## WO2, sheet, two layers, turned 180°, O over a hollow
rev-vdW-DF2 results
binding energy of the two layers: 0.297 J/m²

## palladium cobalt silicide (PdCoSi$_2$) (space group Pmmn)
PBEsol results
formation energy: -0.51 eV per atom

## MoSe2, sheet, two layers, turned 180°, Se over Se
PBE+D3(BJ) results
ionization potential: 5.28 eV

## lanthanum yttrium oxide (LaYO$_3$) (space group P3m1)
PBE results
volume: 15.2 Å³ per atom